Computed values

diffusion of manganese in bulk copper by r2SCAN (remark: this method missed its lab check) → activation enthalpy of diffusion, including any defect formation enthalpy 1.89 eV
C diffusion in fcc Rh (bulk) by r2SCAN (remark: this method missed its lab check) → activation enthalpy of diffusion, including any defect formation enthalpy 1.61 eV
Ga diffusion along the Σ7(321)[$\bar{1}$11] STGB in fcc Al by r2SCAN (remark: this method missed its lab check) → E$_{a}$ along [$\bar{1}$11], with any defect formation energy included 0.91 eV, E$_{a}$ along [1$\bar{4}$5], with any defect formation energy included 0.91 eV
grain boundary diffusion of Ge along the Σ5 (310)[001] symmetric tilt grain boundary in fcc Au by RPBE (remark: the same calculation in r2SCAN missed its lab check) → E$_{a}$ along [1$\bar{3}$0], with any defect formation energy included 0.51 eV
H migration along the hcp Ru (11$\bar{2}$2)[1$\bar{1}$00] symmetric tilt GB by RPBE (remark: the same calculation in r2SCAN missed its lab check) → E$_{a}$ along [1$\bar{1}$00], with any defect formation energy included 0.59 eV, E$_{a}$ along [11$\bar{2}$$\bar{3}$], with any defect formation energy included 0.44 eV, change in diffusion activation energy from bulk to boundary (direction of lowest activation energy) -0.06 eV, Q$_{gb}$ − Q$_{v}$ + E$_{seg}$ (minimum over directions, E$_{seg}$ < 0 for segregation) -0.15 eV
Ni diffusion along the Σ5 (310)[001] symmetric tilt grain boundary in fcc Ag by RPBE (remark: the same calculation in r2SCAN missed its lab check) → E$_{a}$ along [001], with any defect formation energy included 0.60 eV, E$_{a}$ along [1$\bar{3}$0], with any defect formation energy included 0.90 eV, change in diffusion activation energy from bulk to boundary (direction of lowest activation energy) -0.86 eV, Q$_{gb}$ − Q$_{v}$ + E$_{seg}$ (minimum over directions, E$_{seg}$ < 0 for segregation) -1.11 eV
W self-diffusion along the Σ19 (116)[1-10] symmetric tilt grain boundary in bcc W by PBEsol (remark: the same calculation in r2SCAN missed its lab check) → E$_{a}$ along [1$\bar{1}$0], with any defect formation energy included 1.63 eV, E$_{a}$ along [33$\bar{1}$], with any defect formation energy included 2.41 eV
diffusion of carbon along the Σ5 (210)[001] symmetrical tilt grain boundary in body-centered cubic niobium by r2SCAN (remark: this method missed its lab check) → E$_{a}$ along [001], with any defect formation energy included 1.44 eV, E$_{a}$ along [1$\bar{2}$0], with any defect formation energy included 2.04 eV, change in diffusion activation energy from bulk to boundary (direction of lowest activation energy) 0.05 eV, Q$_{gb}$ − Q$_{v}$ + E$_{seg}$ (minimum over directions, E$_{seg}$ < 0 for segregation) -0.68 eV
Mo self-diffusion along the Σ13 (510)[001] symmetric tilt grain boundary in bcc Mo by r2SCAN (remark: this method missed its lab check; may depend on the cell's width) → E$_{a}$ along [1$\bar{5}$0], with any defect formation energy included 3.81 eV, change in diffusion activation energy from bulk to boundary (direction of lowest activation energy) -2.50 eV